Sr<sub>2</sub>CoVO<sub>6</sub> (P4/mmm) / DFT-PBEsol / total magnetic moment per atom 0.19 μB per atom
Sc<sub>3</sub>C<sub>2</sub>Br (P-3m1) / DFT-PBEsol / electron effective mass 0.34 m₀
ordered ZnS<sub>0.5</sub>Se<sub>0.5</sub> (P3m1), (0001) biaxial strain, ε = +2% / DFT (LDA) / lowest Γ-point phonon frequency excluding acoustic modes (imaginary reported as negative) 59.70 cm⁻¹
Ta<sub>5</sub>Nb (P2/m), +1.2% strain applied along the [001] axis / revPBE / density of states at the Fermi level 1.250 states/eV per atom
GaB<sub>3</sub>N<sub>2</sub>P<sub>2</sub> (Pmm2) / LDA+SOC (remark: doubtful: it includes the strain energy of another functional's geometry) / formation enthalpy -0.13 eV/atom
Bi<sub>3</sub>SbTe<sub>6</sub> (R3m), (0001) biaxial strain, ε = -1% / PET-MAD-S 1.6+D3(BJ) (machine-learned potential) / strain energy 1.186 meV per atom / mean in-plane normal stress in the tension-positive convention -0.555 GPa
HfCr2N3 (I4/mmm), on the lattice of HfTi2N3 / DFT-r2SCAN / average DOS within approximately ±0.2 eV of the Fermi level 0.231 states/eV per atom / spin polarisation of the electronic states near the Fermi level 16.63 % / maximum local spin moment 2.879 μ_B
ordered Hf<sub>0.75</sub>Zr<sub>0.25</sub>O<sub>2</sub> (Amm2), -1% strain applied along the [001] axis / DFT-r2SCAN / strain energy 1.251 meV per atom / σ<sub>uniaxial</sub> (tensile > 0) -3.219 GPa